DFT results

| formula | symmetry | system | theory | remark | result |
|---|---|---|---|---|---|
| corundum (aluminum oxide) | - | O monovacancy, in the growth limit that most favours this defect | r2SCAN with HSE06 band edges | - | formation energy with Fermi level at valence band top (charge -4) 35.00 eV |
| Zn2Sn2As3P | C2 | P vacancy | HSE | - | transition level above valence band (+1/0) 0.36 eV; transition level below conduction band (+1/0) 0.61 eV; transition level above valence band (0/-1) 0.62 eV; transition level below conduction band (0/-1) 0.35 eV |
| yttrium scandate (YScO3) | R-3 | (0001) surface, Sc termination above 3 O | r²SCAN | - | surface energy 1.7 J/m2 |
| PtCs2H6 | Fm-3m | (111) surface, Cs termination above 3 H | r²SCAN | - | surface energy 0.1 J/m2 |
| SnBe2SiP4 | I-4 | (101) surface, Be termination above P and Sn, from the bulk band edges | r²SCAN | - | ionization energy 5.3 eV |
| InCuSeS | Cc | self-trapped hole (STH) | r²SCAN | no self-trapped carrier was found | trapping energy 0.00 eV |
| Li2HPO3·H2O | P21/c | Li monovacancy, Wyckoff position 4e at (0.31, 0.16, 0.44) | r2SCAN+rVV10 with HSE06 band edges | further charges may be stable | transition level above valence band (0/-1) 2.31 eV; transition level below conduction band (0/-1) 5.61 eV |
| Ge4Te3S | P2/c | (10-1) surface, Ge4Te3S termination above Ge4Te3S, from the bulk band edges | HSE | - | electron affinity 3.6 eV |